Computed values

Crystal & Case & Functional & Remark & Result \\
\hline
dissociation of adsorbed Si3H8 into adsorbed SiH3SiHSiH3 and H on the Br-covered, Si-terminated NbSi2(10-12) surface (6.5 Br nm⁻²) & 1.53 nm² cell & rev-vdW-DF2 & this method missed its lab check on clean surfaces' barriers; the surface itself rearranges; the layer rearranges into a higher form than its reference, and a lower one may exist; an adsorbed state may be short-lived; the barrier may be far too high, as the top wasn't joined to the reactant; getting through the layer probably has a higher barrier; no saddle, as the path falls straight to the products & proposed-path E_max relative to infinitely separated product adsorbates 0.81 eV \\
loss of one O atom from adsorbed O3 to the Ir(111) surface, leaving O2* and O*, at a CO precoverage of 7.8 per nm² & 1.03 nm² cell & RPBE//rev-vdW-DF2 & the layer rearranges into a higher form than its reference, and a lower one may exist; no saddle, as the path falls straight to the products & proposed-path E_max relative to infinitely separated product adsorbates 1.92 eV; maximum energy along the proposed reaction path, relative to the gas-phase reactant -0.94 eV \\
H2* → 2H* step on Rh(211) precovered with methylcyclopentadienyl (MeCp) at 2.2 per nm² & 1.78 nm² cell & RPBE//rev-vdW-DF2 & no saddle, as the path falls straight to the products & proposed-path E_max relative to infinitely separated product adsorbates 0.67 eV \\
the reaction Si2H6* → SiH3SiH2* + H* on Si-terminated Mo3Si(110) precovered with 8.9 Cl per nm² & 1.35 nm² cell & r2SCAN+rVV10//rev-vdW-DF2 & the same calculation in rev-vdW-DF2 missed its lab check on clean surfaces' barriers; the layer rearranges into a higher form than its reference, and a lower one may exist; no saddle, and the path may rise further & proposed-path E_max relative to infinitely separated product adsorbates 0.58 eV; maximum energy along the proposed reaction path, relative to the gas-phase reactant 0.74 eV \\
the reaction N2O* → NO* + N* on Mo(110) precovered with 4.5 N(CH3)2 per nm² & 1.12 nm² cell & rev-vdW-DF2 & this method missed its lab check on clean surfaces' barriers; the layer rearranges into a higher form than its reference, and a lower one may exist; no saddle, as the path falls straight to the products & proposed-path E_max relative to infinitely separated product adsorbates 2.56 eV \\